Q: What does MACE-MPA-0 (machine-learned potential) give for Zn2SiO4 (space group Pbam)?
A: The bulk elastic modulus is 174 GPa.

Q: What does DFT (LDA) give for Mg₄AsBr₃Cl₂ (space group P-62m)?
A: The bulk elastic modulus is 39 GPa.